Calculated properties

With DFT (PBE), we obtain for NiCu [Pm3̄m, no. 221] a density of 8.869 g/cm³, a mean distance to the nearest neighbour of 2.459 Å, a lattice constant a of 2.839 Å and a mean distance from the Cu site to its 8 nearest neighbours of 2.459 Å.

Calculations on HfTi₂NbN₄ [Pmm2, no. 25] with r2SCAN+rVV10 (remark: doubtful: it includes the strain energy of another functional's geometry) yield an energy of formation of -1.86 eV per atom.